* ZrBa$_2$Te$_4$ (P2$_1$/m): r²SCAN+rVV10 elastic stiffness C44 11.1 GPa, elastic stiffness C55 18.7 GPa, elastic stiffness C66 1.8 GPa, elastic stiffness C15 -9.9 GPa, elastic stiffness C25 -0.5 GPa, elastic stiffness C35 7.8 GPa
* C4H8CuO6 (P-1): r²SCAN+rVV10 elastic stiffness C44 9.0 GPa, elastic stiffness C55 6.2 GPa, elastic stiffness C66 10.3 GPa, elastic stiffness C14 -0.5 GPa, elastic stiffness C15 0.3 GPa, elastic stiffness C16 1.2 GPa
* Dy2CoSi2 (C2/m): r²SCAN elastic stiffness C46 1.9 GPa
* Ir$_2$Ba$_2$As$_2$N (P$\bar{1}$): r²SCAN elastic stiffness C44 30.8 GPa, elastic stiffness C55 46.8 GPa, elastic stiffness C66 33.1 GPa, elastic stiffness C14 -13.7 GPa, elastic stiffness C15 1.9 GPa, elastic stiffness C16 -9.1 GPa
* Ga$_8$Sr$_3$ (Immm): r²SCAN elastic stiffness C44 35.9 GPa, elastic stiffness C55 47.0 GPa, elastic stiffness C66 33.2 GPa
* GaZr$_4$Ge$_3$ (Pm): r²SCAN elastic stiffness C46 2.3 GPa
* Sc4MgPd2Ag (R-3m): r²SCAN elastic stiffness C11 131 GPa, elastic stiffness C12 76.2 GPa, elastic stiffness C13 70.6 GPa, elastic stiffness C33 125 GPa, elastic stiffness C44 24.7 GPa, elastic stiffness C14 -1.9 GPa
* Sn$_2$Au$_2$PtGe$_2$ (C2/m): r²SCAN elastic stiffness C46 21.1 GPa
* Chevrel phase Mo$_6$ErS$_8$: r²SCAN elastic stiffness C15 5.5 GPa
* IrMn$_2$Sc$_3$Ge$_3$ (Amm2): r²SCAN elastic stiffness C11 189 GPa, elastic stiffness C12 58.8 GPa, elastic stiffness C13 82.5 GPa, elastic stiffness C22 186 GPa, elastic stiffness C23 65.0 GPa, elastic stiffness C33 219 GPa
* AlRhLa$_3$ (C2/m): r²SCAN elastic stiffness C11 62.0 GPa, elastic stiffness C12 18.8 GPa, elastic stiffness C13 36.0 GPa, elastic stiffness C22 87.8 GPa, elastic stiffness C23 34.4 GPa, elastic stiffness C33 58.0 GPa
* PdNiFe$_2$ (P4/mmm): r²SCAN elastic stiffness C11 227 GPa, elastic stiffness C12 169 GPa, elastic stiffness C13 144 GPa, elastic stiffness C33 288 GPa, elastic stiffness C44 103 GPa, elastic stiffness C66 128 GPa